First-principles data

r2SCAN meta-GGA gives the (11-20) surface of LiCuCl2 in P3m1 (7.8 Å film) an EA of 2.68 eV.

DFT (PBEsol) predicts that a substitutional Ga impurity at the Ti site (GaTi) in TiMg₂GeO₆ in R3, #146 (1 of 4 replaced) has a net μ_spin per cell of 1 Bohr magnetons and a maximum site-projected spin moment of 0.085 Bohr magnetons.

revPBE predicts that a substitutional Sn impurity at the Al site (SnAl) in AlCu₃ in P4/mmm, #123 (1 of 8 replaced) has a DOS near EF (about ±0.4 eV) of 0.294 states/eV per atom.

PET-MAD-S 1.6 (machine-learned potential) predicts that VTiSi₄ in F222, #22 has a lowest optical-branch frequency at the BZ center (negative for an imaginary mode) of 196.5 1/cm.